| Crystal | Symmetry | Case | Functional | Remark | Result |
|---|---|---|---|---|---|
| coesite (SiO2) | C2/c | +0.75% biaxial strain in the (001) plane | DFT-r2SCAN | - | strain energy per atom 0.627 meV/atom; average in-plane normal stress (+ tensile, − compressive) 1.607 GPa |
| Mg5ZnO6 | Cmmm, No. 65 | +0.5% isotropic strain within the (001) plane | DFT-PBEsol | - | strain energy per atom 0.384 meV/atom; average in-plane normal stress (+ tensile, − compressive) 1.552 GPa |
| Pb4SnSe5 | I4/mmm, No. 139 | shear strain of +1.5% between the [100] and [001] directions | DFT-PBEsol | - | strain energy per atom 0.326 meV/atom; σ_shear 0.250 GPa |
| Y3InC | Pm-3m, No. 221 | -1.2% isotropic strain within the (110) plane | DFT-r2SCAN | - | strain energy per atom 4.451 meV/atom; average in-plane normal stress (+ tensile, − compressive) -2.478 GPa |
| Ba2GaTaO6 | P4/mmm, No. 123 | +2.4% isotropic strain within the (100) plane | PBE+rVV10L | - | strain energy per atom 12.04 meV/atom; average in-plane normal stress (+ tensile, − compressive) 5.938 GPa |
| Ba3SrZr2O8 | Amm2 | +3% uniaxial strain along [001], other dimensions held | rigid-ion Morse (force field) | - | strain energy per atom 8.007 meV/atom; uniaxial normal stress (compression negative) 4.781 GPa |
| β-CsPbI3 | - | -1.5% isotropic strain within the (001) plane | DFT-PBEsol | - | strain energy per atom 2.386 meV/atom; average in-plane normal stress (+ tensile, − compressive) -0.552 GPa |
| Ag2ZnGeS4 | I-4, No. 82 | -1.5% isotropic strain within the (001) plane | PET-OMat-S (machine-learned potential) | - | strain energy per atom 1.914 meV/atom; average in-plane normal stress (+ tensile, − compressive) -0.912 GPa |
| GdFe4Al8 | I4/mmm, No. 139 | -0.8% isotropic strain within the (001) plane | MACE-MPA-0 (machine-learned potential) | - | strain energy per atom 1.541 meV/atom; average in-plane normal stress (+ tensile, − compressive) -2.135 GPa |
| rutile FeF2 | P42/mnm | +2% biaxial strain in the (001) plane | MACE-MPA-0 (machine-learned potential) | - | strain energy per atom 3.260 meV/atom; average in-plane normal stress (+ tensile, − compressive) 1.912 GPa |
| GeSc2Se2Te2 | I-4m2, No. 119 | ε_biax = +1.6% in the (001) plane, all other strains zero | PET-OMat-S (machine-learned potential) | - | strain energy per atom 5.938 meV/atom; average in-plane normal stress (+ tensile, − compressive) 2.108 GPa |
| W3S5Se | - | sheet, +1.5% uniaxial strain along a shortest lattice vector | PET-OMAD-S (machine-learned potential) | - | strain energy per atom 2.289 meV/atom; in-plane uniaxial stress (+ tensile, − compressive) 1.798 N/m |
| Ca2H3PO6 | P-62m, No. 189 | uniaxial [0001] strain of +3.6%, laterally clamped | DFT (LDA) | - | strain energy per atom 4.802 meV/atom; uniaxial normal stress (compression negative) 4.264 GPa |
| Li2PdO2 | Immm, No. 71 | +2% isotropic strain within the (100) plane | RPBE | - | strain energy per atom 4.011 meV/atom; average in-plane normal stress (+ tensile, − compressive) 2.788 GPa |
| TiMoCo4 | F-43m | +0.5% uniaxial strain along [111] | MACE-MPA-0 (machine-learned potential) | - | strain energy per atom 0.175 meV/atom; uniaxial normal stress (compression negative) 0.955 GPa |
| Ge3SSeTe | P3m1 | -0.75% biaxial strain in the (11-20) plane | DFT-PBE | - | strain energy per atom 0.645 meV/atom; average in-plane normal stress (+ tensile, − compressive) -0.572 GPa |
| zinc-blende GaAs | F-43m, No. 216 | ε_biax = +3% in the (001) plane, all other strains zero | Tersoff (force field) | - | strain energy per atom 20.25 meV/atom; average in-plane normal stress (+ tensile, − compressive) 4.475 GPa |
| ordered Hg0.6Zn0.4Se0.2Te0.8 | R3m, No. 160 | -0.5% isotropic strain within the (0001) plane | Stillinger-Weber (force field) | - | strain energy per atom 0.358 meV/atom; average in-plane normal stress (+ tensile, − compressive) -0.380 GPa |
| cubic perovskite BaZrO3 | - | -2.4% [110] uniaxial strain | DFT-r2SCAN | - | strain energy per atom 7.118 meV/atom; uniaxial normal stress (compression negative) -6.064 GPa |
| ordered In0.5Al0.5Sb | P-4m2, No. 115 | +0.5% isotropic strain within the (001) plane | DFT-PBEsol | - | strain energy per atom 0.329 meV/atom; average in-plane normal stress (+ tensile, − compressive) 0.334 GPa |
| LiTaO3 | Cmcm, No. 63 | -3% isotropic strain within the (100) plane | PET-OMAD-S (machine-learned potential) | - | strain energy per atom 16.10 meV/atom; average in-plane normal stress (+ tensile, − compressive) -6.684 GPa |
| ordered NaTa0.5Nb0.5O3 | P4/mmm, No. 123 | ε_biax = -3% in the (001) plane, all other strains zero | DFT-PBE | - | strain energy per atom 39.11 meV/atom; average in-plane normal stress (+ tensile, − compressive) -17.76 GPa |
| YScN2 | P3m1, No. 156 | +3% [0001] uniaxial strain | DFT-PBE | - | strain energy per atom 12.01 meV/atom; uniaxial normal stress (compression negative) 10.11 GPa |
| ordered Ta0.5Nb0.5C | R-3m, No. 166 | ε_biax = +2.25% in the (0001) plane, all other strains zero | PET-MAD-S 1.6 (machine-learned potential) | - | strain energy per atom 17.42 meV/atom; average in-plane normal stress (+ tensile, − compressive) 11.03 GPa |
| ordered Mo0.5W0.5SSe | P-6m2, No. 187 | +0.75% isotropic strain within the (0001) plane | PET-MAD-S 1.6+D3(BJ) (machine-learned potential) | - | strain energy per atom 1.965 meV/atom; average in-plane normal stress (+ tensile, − compressive) 2.072 GPa |
| tetragonal perovskite KNbO3 | - | -0.75% [110] uniaxial strain | DFT-PBEsol | - | strain energy per atom 0.558 meV/atom; uniaxial normal stress (compression negative) -1.896 GPa |
| MoSTe | R3m, No. 160 | ε_biax = +3% in the (0001) plane, all other strains zero | PBE+rVV10L | - | strain energy per atom 22.98 meV/atom; average in-plane normal stress (+ tensile, − compressive) 5.461 GPa |
| ordered Hf0.5Zr0.5SSe | Pm, No. 6 | +1.6% [010] uniaxial strain | PET-OMat-S+D3(BJ) (machine-learned potential) | - | strain energy per atom 2.071 meV/atom; uniaxial normal stress (compression negative) 1.778 GPa |
| RuNi3Si8 | Cmmm | -0.5% biaxial strain in the (001) plane | MACE-MPA-0 (machine-learned potential) | - | strain energy per atom 0.383 meV/atom; average in-plane normal stress (+ tensile, − compressive) -0.890 GPa |
| 2H-Ag | - | -1% isotropic strain within the (0001) plane | DFT-PBE | doubtful | strain energy per atom 2.104 meV/atom |
| ordered Sn0.5Ge0.5O2 | - | isolated sheet, uniaxially strained by -0.8% along a shortest lattice vector | rigid-ion Morse (force field) | - | strain energy per atom 0.808 meV/atom; in-plane uniaxial stress (+ tensile, − compressive) -1.179 N/m |
| ordered W0.25Mo0.75S0.25Se1.75 | - | isolated sheet, both in-plane lattice constants changed by -1% | Stillinger-Weber (force field) | - | strain energy per atom 2.752 meV/atom; average in-plane stress σ2D (+ tensile, − compressive) -1.445 N/m |